Computed values

Within HSE, interstitial H near the a-Al2O3/a-InGaZnO4 interface (host a-InGaZnO4, depth from interface 2: 0.4 Å, bonded neighbors: 1 O at q = +1, 1 In at q = -1) (remark: one site in one model; its depth differs with its charge) is found to have a total spin moment in charge state -1 of 0.00 Bohr magnetons, a H–In bond length, the shortest bond of the H atom, in charge state -1 of 1.786 Å and a partial charge of the hydrogen atom from intrinsic atomic orbitals, charge state -1 of -0.22 e.
SiH2SiH2/t-MoSi2(112) (Si-terminated) was studied in optB88-vdW//rev-vdW-DF2 (remark: the same calculation in rev-vdW-DF2 missed its lab check; some starts fell apart, so it may be short-lived), where its formation energy with SiH4(g) and H2(g) as reference states equals -1.06 eV.
A free-standing 5.06 nm thick (110) film of Cu (Fm-3m) (40 atomic layers, 300 K, current along [1-10], by projection on atomic spheres) was studied in r²SCAN, where its relative contribution of atomic layer 13 from the top to the ballistic conductance equals 2.5 %, its relative contribution of atomic layer 14 from the top to the ballistic conductance equals 2.5 %, its relative contribution of atomic layer 15 from the top to the ballistic conductance equals 2.5 %, its relative contribution of atomic layer 16 from the top to the ballistic conductance equals 2.5 %, its relative contribution of atomic layer 17 from the top to the ballistic conductance equals 2.5 % and its relative contribution of atomic layer 18 from the top to the ballistic conductance equals 2.5 %.
Se-substitutional Fe in freestanding ML 2H-MoSe2 was studied in HSE (remark: such sites, shapes and spins missed their lab check), where its nearest-neighbor Fe–Mo distance in charge state -1 equals 2.61 Å and its net Bader charge of Fe in the -1 charge state equals 0.43 e.
substitutional Pt on the Rh site 0.5 Å below the Si-terminated (011) surface of MnP-type RhSi (shortest axis b, longest axis c) was studied in rev-vdW-DF2 (remark: this method missed its lab check on pure metals), where its energy to replace one rhodium atom with platinum using the elemental solids as reservoirs equals -0.08 eV and its impurity segregation energy, E(this site) − E(same site type 3.3 Å deep) equals -0.20 eV.
Within RPBE//rev-vdW-DF2, Ta(CH3)(NH2)Cl2* on the N-terminated ε-TaN(10-11) surface (remark: the same calculation in rev-vdW-DF2 missed its lab check; some starts fell apart, so it may be short-lived) is found to have a formation energy with Ta(s), CH4(g), HCl(g), NH3(g) and H2(g) as reference species of -3.25 eV.
Within ωB97X-D3(BJ), gaseous RhOI2 (name: diiodooxorhodium) is found to have a harmonic frequency ω_1 (of 6 modes, lowest first) of 56 cm-1, a harmonic frequency ω_2 (of 6 modes, lowest first) of 74 cm-1, a harmonic frequency ω_3 (of 6 modes, lowest first) of 174 cm-1, a harmonic frequency ω_4 (of 6 modes, lowest first) of 223 cm-1, a harmonic frequency ω_5 (of 6 modes, lowest first) of 299 cm-1 and a harmonic frequency ω_6 (of 6 modes, lowest first) of 1044 cm-1.
Within DFT-LDA, a bilayer of WSSe (Se-W-S from the bottom) on WSSe (S-W-Se from the bottom) in AbA BcB stacking (sites lettered from the bottom, anions in capitals, in an applied vertical field D/ε0, positive upward, atoms held fixed) (remark: not checked against measurements) is found to have an out-of-plane electronic polarisability per unit area over ε_0 (gradient of the potential step against field) of 10.77 Å.